Calculated properties

Ru-Ir compound RuIr (I4_1/amd), (110) facet, 6.7 Å film
functional: r²SCAN
average DOS within approximately ±0.2 eV of the Fermi level: 1.333 states/eV per atom

Pt-Ni-Ag-Al compound PtNiAgAl3 (P3m1)
functional: GGA-PBEsol
remark: doubtful
average DOS within approximately ±0.2 eV of the Fermi level: 0.377 states/eV per atom

VPd3 (Pm-3m), (111) surface, 11.1 Å film
functional: r2SCAN+rVV10
average DOS within approximately ±0.2 eV of the Fermi level: 0.840 states/eV per atom
spin polarization ratio near the Fermi energy: 56.01 %
largest local spin magnetic moment μ_spin: 2.117 μB

Ti-Ta-In compound Ti5TaIn4 (P4/mmm), (110) facet, 8.3 Å film
functional: r²SCAN
average DOS within approximately ±0.2 eV of the Fermi level: 1.315 states/eV per atom

Mo-Rh-Ni compound Mo2RhNi (I4/mmm), (100) facet, 3.7 Å film
functional: LDA
average DOS within approximately ±0.2 eV of the Fermi level: 1.178 states/eV per atom

Ru-Cu-Al compound Ru3CuAl6 (Amm2), (010) facet, 8.7 Å film
functional: r²SCAN
average DOS within approximately ±0.2 eV of the Fermi level: 0.385 states/eV per atom

Sr3InO (strontium indium oxide) (P6_3/mmc)
functional: mBEEF
average DOS within approximately ±0.2 eV of the Fermi level: 0.750 states/eV per atom

Cr-Al compound Cr3Al4 (I4/mmm), (100) facet, 7.5 Å film
functional: AM05
remark: doubtful
average DOS within approximately ±0.2 eV of the Fermi level: 0.713 states/eV per atom
spin polarization ratio near the Fermi energy: -12.94 %
largest local spin magnetic moment μ_spin: 3.501 μB

YNi2B2C(100) (I4/mmm), 3.5 Å film
functional: GGA-PBEsol
average DOS within approximately ±0.2 eV of the Fermi level: 0.539 states/eV per atom

W-Co-Al compound WCo2Al (P4/mmm)
functional: WC
average DOS within approximately ±0.2 eV of the Fermi level: 0.455 states/eV per atom
mean Fermi speed: 3.969 10⁵ m/s

Sc-Ru-Ag compound Sc6Ru5Ag (Immm), (001) facet, 20.2 Å film
functional: GGA-PBEsol
average DOS within approximately ±0.2 eV of the Fermi level: 0.630 states/eV per atom

Sr-Ca-Zn compound SrCa5Zn6 (Cmmm), (100) facet, 7.8 Å film
functional: BEEF-vdW
average DOS within approximately ±0.2 eV of the Fermi level: 0.941 states/eV per atom

ScAuAgGa (F-43m), (110) surface, 4.6 Å film
functional: HSE
average DOS within approximately ±0.2 eV of the Fermi level: 0.361 states/eV per atom

SrCo2Sb2 (strontium cobalt antimonide) (I4/mmm)
functional: r²SCAN
average DOS within approximately ±0.2 eV of the Fermi level: 0.470 states/eV per atom
spin polarization ratio near the Fermi energy: -6.73 %
largest local spin magnetic moment μ_spin: 1.029 μB

ScRu2Bi (Fm-3m), (110) surface, 6.8 Å film
functional: r²SCAN
average DOS within approximately ±0.2 eV of the Fermi level: 0.844 states/eV per atom

Zr8Si (zirconium silicide) (I4/mmm), (001) facet, 4.2 Å film
functional: GGA-PBEsol
average DOS within approximately ±0.2 eV of the Fermi level: 1.231 states/eV per atom

SrIr2Si2 (strontium iridium silicide) (I4/mmm), (100) facet, 8.2 Å film
functional: HSE
average DOS within approximately ±0.2 eV of the Fermi level: 0.250 states/eV per atom

Ta2MoCrN4 (P-6m2), (11-20) surface, 7.1 Å film
functional: GGA-PBEsol
average DOS within approximately ±0.2 eV of the Fermi level: 0.641 states/eV per atom

Ba-Bi compound Ba2Bi (I4/mmm), (100) facet, 10.4 Å film
functional: WC
average DOS within approximately ±0.2 eV of the Fermi level: 0.447 states/eV per atom

Zr5CN4(010) (Immm), 6.9 Å film
functional: r2SCAN+D3(BJ)-ATM
remark: doubtful
average DOS within approximately ±0.2 eV of the Fermi level: 0.234 states/eV per atom

Ca-Ti-Ir compound CaTi2Ir3 (P4/mmm), (101) facet, 8.7 Å film
functional: GGA-PBEsol
average DOS within approximately ±0.2 eV of the Fermi level: 0.614 states/eV per atom

Mg-W-Rh compound MgWRh2 (P4/mmm)
functional: HSE
average DOS within approximately ±0.2 eV of the Fermi level: 0.514 states/eV per atom
mean Fermi speed: 6.491 10⁵ m/s

Mo-Mn-Ga compound MoMn2Ga (Fm-3m), (110) facet, 4.1 Å film
functional: GGA-PBEsol
remark: doubtful
average DOS within approximately ±0.2 eV of the Fermi level: 1.010 states/eV per atom
spin polarization ratio near the Fermi energy: 6.16 %
largest local spin magnetic moment μ_spin: 1.956 μB

MgIrGe (magnesium iridium germanide) (P-62m)
functional: r²SCAN
remark: doubtful
average DOS within approximately ±0.2 eV of the Fermi level: 0.323 states/eV per atom